Simulation summary

We ran r2SCAN on Ta3Fe5B2 (space group P4/mbm) and found that its n(Ta 5d) per atom summed over filled states is 4.0, its normalized first moment of the occupied Ta 5d projected density of states about E$_{F}$ is -3.10 eV, its n(Fe 3d) per atom summed over filled states is 6.9, its normalized first moment of the occupied Fe 3d projected density of states about E$_{F}$ is -2.25 eV, its n(B 2p) per atom summed over filled states is 2.7 and its normalized first moment of the occupied B 2p projected density of states about E$_{F}$ is -4.41 eV.

We ran r2SCAN on Sc5TiCu4 (space group P4/mmm) and found that its magnetic moment is 0.0 Bohr magnetons per atom.

When BeCsTe$_{3}$Ti (space group P2$_{1}$/m, #11) is calculated with r2SCAN+rVV10, the saturation magnetization is 0.061 T and the P(E$_{F}$) is 100 %.

When CaIn$_{5}$Rh$_{6}$ (space group Cmmm, #65) is calculated with r2SCAN, the mean ε2 over 800–2500 nm (interband only, no Drude term) is 28.

When AgFe$_{2}$Sc$_{6}$ (space group Immm, #71) is calculated with r2SCAN, the average Bader charge of Sc is 1.14 e, the average Bader charge of Fe is -2.19 e and the average Bader charge of Ag is -2.43 e.

When Ga$_{3}$Ir$_{4}$ScY$_{2}$ (space group P-4m2, #115) is calculated with r2SCAN, the unscreened Drude plasma energy is 3.59 eV, the minimum principal-axis bare plasma energy ħω_p,min is 3.21 eV, the lowest plasmon energy ħω_pl is 14.56 eV, the fraction of incident sunlight absorbed by an opaque specimen is 47 %, the daylight transmission at 10 nm thickness is 25 % and the width of the hyperbolic region is 0.00 eV.

We ran r2SCAN+rVV10 on Br$_{8}$LiTc$_{2}$ (space group P1, #1) and found that its formation energy from the elements is -0.8 eV atom⁻¹.

We ran r2SCAN+U shifted to the HSE06 gap on Sr2MnO3F (space group P4/nmm) and found that its n$_{∞}$ is 1.88, its ε$_{inf}$ is 3.54, its real part of the complex refractive index at 589 nm is 1.93, its zero-frequency electronic birefringence Δn(0) is 0.116, its birefringence value (Δn) at λ = 589 nm is 0.141 and its Abbe number V$_{d}$ is 26.

When Ga$_{3}$Mn$_{2}$ (space group P-3m1, #164) is calculated with r2SCAN, the d(log moment)/d(log volume) is 0.72 and the incompressibility K is 80.3 GPa.

When Ca2MnNbO6 (space group P21/m) is calculated with r2SCAN+U, the single-crystal elastic constant C46 is 5.0 GPa.

We ran r2SCAN + spin-orbit coupling on C$_{17}$H$_{17}$NO$_{5}$ (space group P-1, #2) and found that its spin splitting of the valence band is 0.00 meV, its valence-band spin-splitting coefficient α is 0.00 eV Å, its conduction-band spin splitting is 0.00 meV and its coefficient α of the linear-in-k spin splitting in the conduction band is 0.00 eV Å.

We ran r2SCAN on AlCuGaSr (space group R3m, #160) and found that its shear modulus G is 34.9 GPa, its elastic modulus (E) is 86.7 GPa, its transverse contraction ratio is 0.24, its volumetric mass density is 4.63 g/cc, its incompressibility K is 54.3 GPa and its universal anisotropy is 0.49.

We ran r2SCAN+U on MnO$_{6}$TaZn$_{2}$ (space group P1, #1) and found that its nearest-neighbour Mn–O distance is 1.90 Å, its nearest-neighbour Ta–O distance is 1.92 Å and its nearest-neighbour Zn–O distance is 1.94 Å.

When Ag$_{2}$Se$_{4}$SnY (space group P2/m, #10) is calculated with r2SCAN, the DOS at E$_{F}$ with SOC is 0.16 per eV per atom.

We ran r2SCAN on hafnium(IV) sulfide (HfS$_{2}$) (space group P2$_{1}$/m, #11) and found that its single-crystal elastic constant C44 is 39.9 GPa, its single-crystal elastic constant C55 is 39.1 GPa, its single-crystal elastic constant C66 is 55.9 GPa, its single-crystal elastic constant C15 is -8.4 GPa, its single-crystal elastic constant C25 is 2.4 GPa and its single-crystal elastic constant C35 is -16.5 GPa.

When ordered RbBr$_{0.4}$Cl$_{0.6}$ (space group C2/m, #12) is calculated with r2SCAN+rVV10, the m$_{e}$* is 0.43 m_0.